First-principles data

Formula	Symmetry	Method	Result
Mg3Zn3In8	Immm	r2SCAN	unscreened plasma energy of free electrons 7.18 eV; least unscreened plasma energy over polarisations 6.42 eV; lowest plasmon 11.28 eV; plasmonic quality −ε1/ε2 at 633 nm 1.4; sunlight absorbed by an opaque piece 15 %; daylight through a 10 nm film 14 %
MoFeNiRh	I-4m2	r2SCAN	unscreened plasma energy of free electrons 4.51 eV; least unscreened plasma energy over polarisations 4.11 eV; lowest plasmon 13.68 eV; sunlight absorbed by an opaque piece 36 %; daylight through a 10 nm film 11 %; width of hyperbolic range 0.00 eV
V3CoNi2	P4/mmm	r2SCAN	unscreened plasma energy of free electrons 5.00 eV; least unscreened plasma energy over polarisations 3.59 eV; lowest plasmon 14.42 eV; plasmonic quality −ε1/ε2 at 633 nm 0.02; sunlight absorbed by an opaque piece 35 %; daylight through a 10 nm film 15 %
MgZrBi2	P4/mmm	r²SCAN+rVV10	unscreened plasma energy of free electrons 5.30 eV; least unscreened plasma energy over polarisations 4.96 eV; lowest plasmon 15.56 eV; sunlight absorbed by an opaque piece 39 %; daylight through a 10 nm film 22 %; width of hyperbolic range 0.00 eV
Yb2CuGe6	Amm2	r2SCAN	unscreened plasma energy of free electrons 3.87 eV; least unscreened plasma energy over polarisations 2.14 eV; lowest plasmon 15.58 eV; plasmonic quality −ε1/ε2 at 633 nm 0.41; sunlight absorbed by an opaque piece 35 %; daylight through a 10 nm film 25 %
La2CuAu3	Fmmm	r2SCAN	unscreened plasma energy of free electrons 4.54 eV; least unscreened plasma energy over polarisations 3.80 eV; lowest plasmon 11.32 eV; plasmonic quality −ε1/ε2 at 633 nm 1.2; sunlight absorbed by an opaque piece 36 %; daylight through a 10 nm film 47 %
Ca2PdGa12	P4/mmm	r2SCAN	unscreened plasma energy of free electrons 5.10 eV; least unscreened plasma energy over polarisations 2.35 eV; lowest plasmon 13.87 eV; sunlight absorbed by an opaque piece 36 %; daylight through a 10 nm film 15 %; width of hyperbolic range 0.00 eV
CrAl7	Fm-3m	r2SCAN	unscreened plasma energy of free electrons 6.70 eV; lowest plasmon 16.36 eV; plasmonic quality −ε1/ε2 at 633 nm 0.55; sunlight absorbed by an opaque piece 24 %; daylight through a 10 nm film 10 %; mean interband ε2 from 800 to 2500 nm 68